| compound | system | functional | remark | log10(kf/s⁻¹) at 200 °C, per site at unit coverages | log10(kf/s⁻¹) at 300 °C, per site at unit coverages | log10(kf/s⁻¹) at 400 °C, per site at unit coverages |
|---|---|---|---|---|---|---|
| reaction Rh(cod)(Cp)* + O* → Rh(cod)* + cyclo[CH(O)CHCHCHCH]* on Rh(211) precovered with 7.9 O per nm² | 1.78 nm² cell, cod: 1,5-cyclooctadiene | harmonic transition-state theory on rev-vdW-DF2 | this method missed its lab check on clean surfaces' barriers; the surface itself rearranges; the layer rearranges into a higher form than its reference, and a lower one may exist; an adsorbate's ring lies on the surface, and has nearly left its metal; the barrier may be too high, as the path starts above the reactants' lowest state; the barrier may be too low, as DFT didn't follow the whole path; DFT didn't follow the whole path; may be too fast, as any rise to the separated fragments isn't counted | -4.1 | -0.9 | 1.3 |